m-ZrO₂ (space group P21/c) with uncompensated oxygen vacancies at 3.12% of oxygen sites, fully relaxed Zr₃₂O₆₂ supercell; DFT-LDA (remark: not checked against measurements); energy above the polar orthorhombic phase (Pca2_1) -31.1 meV per formula unit
Lu/Ta-codoped Hf₀.₅Zr₀.₅O₂ in the antipolar Pbca phase, 12.5 cation% Lu and 12.5 cation% Ta, stress-free, Hf₁₂Zr₁₂Lu₄Ta₄O₆₄ SQS supercell, one configuration; GGA-PBEsol (remark: not checked against measurements); energy above the polar orthorhombic phase (Pca2_1) -13.9 meV per formula unit
monoclinic ZrO₂ (P21/c) in which strontium takes 6.25% of the metal sites by successively filling neighboring metal planes normal to the polar phase's c axis and is compensated by vacancies at 3.12% of the oxygen positions, fully relaxed Zr₃₀Sr₂O₆₂ supercell; HSE06 on r2SCAN+rVV10 geometries (remark: not checked against measurements); energy above the polar orthorhombic phase (Pca2_1) -49.5 meV per formula unit
La/W co-substituted HfO₂ (monoclinic, P21/c) with cation fractions of 6.25% and 3.12%, respectively, stress-free, Hf₂₉La₂WO₆₄ SQS supercell, one configuration; HSE06 on r2SCAN+rVV10 geometries (remark: not checked against measurements); energy above the polar orthorhombic phase (Pca2_1) -46.8 meV per formula unit
HfO₂ in the orthorhombic Pbcn structure with 3.12% C substitution on the cation sublattice, stress-free, Hf₃₁CO₆₄ SQS supercell, one configuration; r2SCAN meta-GGA (remark: not checked against measurements); energy above the polar orthorhombic phase (Pca2_1) 50.9 meV per formula unit
Sc/Ta co-doped tetragonal ZrO₂ (P42/nmc) with 12.5% Sc and 12.5% Ta on the cation sites, stress-free, Zr₂₄Sc₄Ta₄O₆₄ SQS supercell, one configuration; r2SCAN+rVV10 (remark: this method missed its lab check); energy above the polar orthorhombic phase (Pca2_1) 34.5 meV per formula unit
ytterbium-doped tetragonal HfO₂ (space group P42/nmc) with Yb on 6.25% of its cation sites and compensating vacancies on 1.56% of its O sites, stress-free, Hf₃₀Yb₂O₆₃ SQS supercell, one configuration; GGA-PBEsol (remark: the same calculation in r2SCAN+rVV10 missed its lab check); energy above the polar orthorhombic phase (Pca2_1) 40.2 meV per formula unit
antipolar orthorhombic (Pbca) HfO2 with La on 12.5% of the cation sites and F on 6.25% of the anion sites, stress-free, one quasi-random Hf28La4O60F4 cell; r2SCAN meta-GGA (remark: not checked against measurements); energy above the polar orthorhombic phase (Pca2_1) -5.1 meV per formula unit
m-Hf₀.₇₅Zr₀.₂₅O₂ (space group P21/c) with uncompensated oxygen vacancies at 3.12% of oxygen sites, stress-free, Hf₂₄Zr₈O₆₂ SQS supercell, one configuration; r2SCAN meta-GGA (remark: not checked against measurements); energy above the polar orthorhombic phase (Pca2_1) -49.4 meV per formula unit
Mn:Hf₀.₅Zr₀.₅O₂ in the antipolar Pbca phase, 6.25 cation% Mn, with compensating V_O on 3.12% of O sites, stress-free, Hf₁₅Zr₁₅Mn₂O₆₂ SQS supercell, one configuration; HSE06 on r2SCAN+rVV10 geometries (remark: not checked against measurements); energy above the polar orthorhombic phase (Pca2_1) -9.6 meV per formula unit
Dy:Hf₀.₅Zr₀.₅O₂ in the antipolar Pbca phase, 12.5 cation% Dy, with compensating V_O on 3.12% of O sites, stress-free, Hf₁₄Zr₁₄Dy₄O₆₂ SQS supercell, one configuration; r2SCAN meta-GGA (remark: not checked against measurements); energy above the polar orthorhombic phase (Pca2_1) -0.2 meV per formula unit
tetragonal (P42/nmc) HfO₂ co-doped with Y on 12.5% and Si on 6.25% of the cation sites, with compensating vacancies on 3.12% of the O sites, stress-free, Hf₂₆Y₄Si₂O₆₂ SQS supercell, one configuration; r2SCAN+rVV10 (remark: this method missed its lab check; the polar phase is strongly distorted); energy above the polar orthorhombic phase (Pca2_1) -56.7 meV per formula unit
Ga/Ta co-substituted Hf₀.₅Zr₀.₅O₂ (monoclinic, P21/c) with cation fractions of 12.5% and 12.5%, respectively, stress-free, Hf₁₂Zr₁₂Ga₄Ta₄O₆₄ SQS supercell, one configuration; GGA-PBEsol (remark: not checked against measurements); energy above the polar orthorhombic phase (Pca2_1) -55.6 meV per formula unit
Ni:ZrO₂ in the antipolar Pbca phase, 9.38 cation% Ni, with compensating V_O on 4.69% of O sites, stress-free, Zr₂₉Ni₃O₆₁ SQS supercell, one configuration; HSE06 on r2SCAN+rVV10 geometries (remark: not checked against measurements); energy above the polar orthorhombic phase (Pca2_1) -12.0 meV per formula unit
bismuth-doped tetragonal ZrO₂ (space group P42/nmc) with Bi on 6.25% of its cation sites and compensating vacancies on 1.56% of its O sites, stress-free, Zr₃₀Bi₂O₆₃ SQS supercell, one configuration; r2SCAN meta-GGA (remark: the same calculation in r2SCAN+rVV10 missed its lab check); energy above the polar orthorhombic phase (Pca2_1) 13.7 meV per formula unit
Gd/Ta co-doped tetragonal ZrO₂ (P42/nmc) with 3.12% Gd and 3.12% Ta on the cation sites, stress-free, Zr₃₀GdTaO₆₄ SQS supercell, one configuration; r2SCAN+rVV10 (remark: this method missed its lab check); energy above the polar orthorhombic phase (Pca2_1) 23.5 meV per formula unit
antipolar orthorhombic (Pbca) HfO₂ doped with 12.5 cat.% Sn, stress-free, Hf₂₈Sn₄O₆₄ SQS supercell, one configuration; DFT-LDA (remark: not checked against measurements); energy above the polar orthorhombic phase (Pca2_1) -16.9 meV per formula unit
tetragonal (P42/nmc) Hf0.5Zr0.5O2 with Ta on 3.12% of the cation sites and N on 1.56% of the anion sites, stress-free, one quasi-random Zr16Hf15TaO63N cell; GGA-PBEsol (remark: the same calculation in r2SCAN+rVV10 missed its lab check); energy above the polar orthorhombic phase (Pca2_1) 51.0 meV per formula unit
Ga:Hf₀.₅Zr₀.₅O₂ in the antipolar Pbca phase, 6.25 cation% Ga, with compensating V_O on 1.56% of O sites, stress-free, Hf₁₅Zr₁₅Ga₂O₆₃ SQS supercell, one configuration; r2SCAN+rVV10 (remark: not checked against measurements); energy above the polar orthorhombic phase (Pca2_1) -3.3 meV per formula unit
antipolar orthorhombic (Pbca) HfO2 with Co on 6.25% of the cation sites and compensating vacancies on 3.12% of the O sites, stress-free, one quasi-random Hf30Co2O62 cell; DFT-LDA (remark: not checked against measurements); energy above the polar orthorhombic phase (Pca2_1) -16.1 meV per formula unit
monoclinic (P21/c) Hf0.5Zr0.5O2 with Al on 12.5% of the cation sites and Nb on 12.5% of the cation sites, stress-free, one quasi-random Hf12Zr12Al4Nb4O64 cell; HSE06 on r2SCAN+rVV10 geometries (remark: not checked against measurements); energy above the polar orthorhombic phase (Pca2_1) -63.6 meV per formula unit
Al:ZrO₂ in the antipolar Pbca phase, 18.8 cation% Al, with compensating V_O on 4.69% of O sites, stress-free, Zr₂₆Al₆O₆₁ SQS supercell, one configuration; HSE06 on r2SCAN+rVV10 geometries (remark: not checked against measurements; the polar phase is strongly distorted); energy above the polar orthorhombic phase (Pca2_1) -2.5 meV per formula unit
tetragonal Hf₀.₅Zr₀.₅O₂ in P42/nmc with Si at 3.12% of the cation sites and uncompensated O vacancies at 1.56% of the O sites, stress-free, Zr₁₆Hf₁₅SiO₆₃ SQS supercell, one configuration; r2SCAN meta-GGA (remark: the same calculation in r2SCAN+rVV10 missed its lab check); energy above the polar orthorhombic phase (Pca2_1) 13.5 meV per formula unit
non-polar orthorhombic (Pbcn) HfO2 with Ce on 12.5% of the cation sites, with the dopants filling adjacent cation planes in turn, normal to the polar phase's c axis, stress-free, Hf28Ce4O64 cell; r2SCAN+rVV10 (remark: not checked against measurements); energy above the polar orthorhombic phase (Pca2_1) 61.9 meV per formula unit